First-principles data

compound  symmetry  system  theory  remark  result  experiment
GaZn2AuLa  I-4m2  -  LDA  -  density of states within about 0.2 eV of the Fermi level 0.716 states/eV per atom  -
HfTi2Zn  P4/mmm  -  GAM  -  density of states within about 0.2 eV of the Fermi level 1.129 states/eV per atom; mean Fermi velocity 2.240 10⁵ m/s; Drude plasma energy (mean over directions) 3.545 eV; Drude plasma energy (in the basal plane) 3.977 eV; Drude plasma energy (along c) 2.463 eV; resistivity times mean free path, ρλ (mean over directions) 11.35 10⁻¹⁶ Ω m²  -
AlPdPt2  Fmmm  -  LAK  -  density of states within about 0.2 eV of the Fermi level 0.506 states/eV per atom  -
NbTaZr2Ge2  Immm  -  r²SCAN+SOC  -  density of states within about 0.2 eV of the Fermi level 0.456 states/eV per atom  -
AlInSe2  C2/m  in the unit cell of InAlS2  vdW-DF3-opt1  -  density of states within about 0.2 eV of the Fermi level 0.070 states/eV per atom  -
Sn2ZrSe4Te2  P3m1  -  LDA  -  density of states within about 0.2 eV of the Fermi level 0.198 states/eV per atom  -
Ga2PtRhTi2  P-6m2  biaxial ε_∥ = +2.4%, (0001) plane  r²SCAN  -  density of states within about 0.2 eV of the Fermi level 0.483 states/eV per atom; energy relative to the unstrained cell 17.55 meV/atom; mean in-plane stress, positive in tension 7.629 GPa  -
Cu2Ni  P-3m1  +2.25% strain along the [11-20] axis, no transverse cell relaxation  WC  -  density of states within about 0.2 eV of the Fermi level 0.613 states/eV per atom; mean Fermi velocity 4.642 10⁵ m/s  -
β-AlLi  -  -  SOGGA  -  density of states within about 0.2 eV of the Fermi level 0.204 states/eV per atom; mean Fermi velocity 5.437 10⁵ m/s; Drude plasma energy (mean over directions) 3.127 eV; resistivity times mean free path, ρλ (mean over directions) 29.95 10⁻¹⁶ Ω m²  -
Au5AgAl  P4/mmm  -  TM  doubtful  density of states within about 0.2 eV of the Fermi level 0.327 states/eV per atom  -
TiHf3C2N2  Cmmm  -  LDA  -  density of states within about 0.2 eV of the Fermi level 0.275 states/eV per atom  -
Heusler Ru2MnGa  Fm-3m  -  GGA-PBEsol  not the ground state  density of states within about 0.2 eV of the Fermi level 0.335 states/eV per atom; mean Fermi velocity 3.479 10⁵ m/s; spin polarisation near the Fermi level 62.80 %; largest spin moment on one atom 2.501 μB  -
CuAgSb  F-43m  -  LDA  -  density of states within about 0.2 eV of the Fermi level 0.339 states/eV per atom; mean Fermi velocity 9.916 10⁵ m/s  -
SnHg3SeTe3  P4/mmm  -  SCAN  -  density of states within about 0.2 eV of the Fermi level 0.438 states/eV per atom  -
SnCu2Ca  P4/mmm  in the unit cell of CaPd2Sn  vdW-DF3-opt2  -  density of states within about 0.2 eV of the Fermi level 0.445 states/eV per atom; mean Fermi velocity 7.612 10⁵ m/s  -
PdWNbZr  Immm  under uniaxial strain of +2% in the [010] direction  HSE06  -  density of states within about 0.2 eV of the Fermi level 0.660 states/eV per atom; energy relative to the unstrained cell 3.534 meV/atom; uniaxial stress, positive in tension 2.467 GPa  -
Cu2CaSi  R-3m  -  optB86b-vdW  -  density of states within about 0.2 eV of the Fermi level 0.334 states/eV per atom; mean Fermi velocity 6.937 10⁵ m/s  -
AlPd2Mg6  P-3m1  -  WC  -  density of states within about 0.2 eV of the Fermi level 0.282 states/eV per atom  -
Zr2CoIr3In2  C222  +3% biaxial strain in the (010) plane  r²SCAN  -  density of states within about 0.2 eV of the Fermi level 0.269 states/eV per atom; spin polarisation near the Fermi level 51.94 %; largest spin moment on one atom 1.583 μB; energy relative to the unstrained cell -37.75 meV/atom; mean in-plane stress, positive in tension 0.274 GPa  -
TiYN  P4/nmm  -  TM  -  density of states within about 0.2 eV of the Fermi level 0.757 states/eV per atom  -
Mg2NiAu  Fm-3m  -  LDA (VWN)  -  density of states within about 0.2 eV of the Fermi level 0.419 states/eV per atom; mean Fermi velocity 8.203 10⁵ m/s  -
InTiHfN  P-3m1  -  WC  -  density of states within about 0.2 eV of the Fermi level 0.413 states/eV per atom  -
NiHfP  P63/mmc  -  r²SCAN  -  density of states within about 0.2 eV of the Fermi level 0.466 states/eV per atom; Drude plasma energy (mean over directions) 4.420 eV; Drude plasma energy (in the basal plane) 4.192 eV; Drude plasma energy (along c) 4.844 eV; resistivity times mean free path, ρλ (mean over directions) 12.95 10⁻¹⁶ Ω m²; resistivity times mean free path, ρλ (in the basal plane) 13.80 10⁻¹⁶ Ω m²  -
A15 Fe  -  biaxial ε_∥ = +2.4%, (001) plane  r²SCAN  -  density of states within about 0.2 eV of the Fermi level 0.778 states/eV per atom; spin polarisation near the Fermi level -68.96 %; largest spin moment on one atom 2.877 μB; energy relative to the unstrained cell 15.78 meV/atom; mean in-plane stress, positive in tension 8.252 GPa  unstrained Fe (γ, Fm-3m): ordered moment = 0.7 μB (for Fe, neutron diffraction)
La2Ag2SiAl  P3m1  -  r²SCAN+SOC  -  density of states within about 0.2 eV of the Fermi level 0.672 states/eV per atom  -
Pd4Zn2GaSn  P4/mmm  -  r²SCAN  -  density of states within about 0.2 eV of the Fermi level 0.366 states/eV per atom  -
Al3Pd2Y  P6/mmm  -  r²SCAN+SOC  -  density of states within about 0.2 eV of the Fermi level 0.370 states/eV per atom  -
CuZn2Pt  Cmmm  -  GGA-PBEsol  -  density of states within about 0.2 eV of the Fermi level 0.300 states/eV per atom; mean Fermi velocity 8.217 10⁵ m/s; shear modulus (Hill average) 57.79 GPa; Young's modulus (Hill average) 155.7 GPa; Drude plasma energy (mean over directions) 6.906 eV; resistivity times mean free path, ρλ (mean over directions) 10.25 10⁻¹⁶ Ω m²  -
Pd2LaSrSb2  P-3m1  -  HSE06  -  density of states within about 0.2 eV of the Fermi level 0.248 states/eV per atom; shear modulus (Hill average) 28.46 GPa; Young's modulus (Hill average) 75.06 GPa; elastic constant C11 134.3 GPa; elastic constant C12 88.54 GPa; elastic constant C13 32.78 GPa  -
RhMo3  Pm-3n  in the unit cell of Nb3Rh  LAK  -  density of states within about 0.2 eV of the Fermi level 1.404 states/eV per atom  -
SnTi2N  R-3m  -  LDA  -  density of states within about 0.2 eV of the Fermi level 0.673 states/eV per atom; mean Fermi velocity 3.973 10⁵ m/s  -
TiNbN2  Pmc21  in the unit cell of NbMoN2  r²SCAN  -  density of states within about 0.2 eV of the Fermi level 0.608 states/eV per atom  -